UGeSe (P4/nmm): theory against experiment

Density. Calculations give 9.4 g/cm³ with r²SCAN and 9.9 g/cm³ with PBE. Experiment gives 9.86 g/cm³ (tetragonal, calculated from X-ray lattice parameters).